First-principles data

r²SCAN predicts that the barium calcium magnesium silicide Ba2CaMgSi2 (space group Pmc21) has a magnetic moment of 0.00 μB per atom.
r²SCAN gives dizirconium carbide (Zr2C) (space group P-3m1) a magnetic moment of 0.00 μB per atom.
HSE gives Tc3Li6N6HF2 (space group P63/mcm) a magnetic moment of 0.00 μB per atom.
r²SCAN+rVV10 predicts that NiBi6Sr5O12Cl6 (space group Amm2) has a magnetic moment of 0.00 μB per atom.
r²SCAN+rVV10 gives zinc-blende palladium monocarbide a magnetic moment of 0.00 μB per atom.
r²SCAN+rVV10 predicts that Mn5AgAs2 (space group P4/nmm) has a magnetic moment of 0.41 μB per atom.
r²SCAN+rVV10 gives GaSnTaS5 (space group P3m1) a magnetic moment of 0.00 μB per atom.
r²SCAN+U predicts that the lithium manganese titanium oxide Li8Mn3Ti4O15 (space group Cm) has a magnetic moment of 0.00 μB per atom.
r²SCAN predicts that the mercury manganese sulfide HgMnS2 (space group R3m) has a magnetic moment of 0.00 μB per atom.
r²SCAN+U gives TiTcO4 (space group I41md) a magnetic moment of 0.00 μB per atom.
r²SCAN+rVV10 gives OsSb2O7 (space group P21/c) a magnetic moment of 0.00 μB per atom.
r²SCAN gives the manganese cobalt germanide MnCoGe2 (space group P21/m) (remark: the magnetic order is undecided) a magnetic moment of 1.03 μB per atom.
r²SCAN gives beryllium silicate (Be2SiO4) (space group P21/m) a magnetic moment of 0.00 μB per atom.
r²SCAN gives ordered In0.5Ga0.5O (space group R-3m) a magnetic moment of 0.00 μB per atom.
r²SCAN predicts that nickel nitride (Ni3N) (space group P6322) has a magnetic moment of 0.00 μB per atom.
r²SCAN gives the zirconium molybdenum nitride Zr3MoN5 (space group P-1) a magnetic moment of 0.00 μB per atom.
r²SCAN+D4 predicts that ordered W0.5Mo0.5S4 (space group P1) has a magnetic moment of 0.00 μB per atom.
r²SCAN predicts that Sr2Y2CP2 (space group R-3m) has a magnetic moment of 0.00 μB per atom.
r²SCAN+rVV10 gives the copper tantalum tungsten oxide CuTaWO7 (space group P1) a magnetic moment of 0.00 μB per atom.
r²SCAN predicts that the strontium zinc sulfide SrZnS2 (space group C2/c) has a magnetic moment of 0.00 μB per atom.
r²SCAN+rVV10 gives VCu2Bi (space group Pmm2) a magnetic moment of 0.01 μB per atom.
r²SCAN predicts that CrNiSi2 (space group P-3m1) has a magnetic moment of 0.00 μB per atom.
r²SCAN gives lanthanum aluminate (LaAlO3) (space group P21/m) a magnetic moment of 0.00 μB per atom.
r²SCAN predicts that BeSiO3 (space group R-3) has a magnetic moment of 0.00 μB per atom.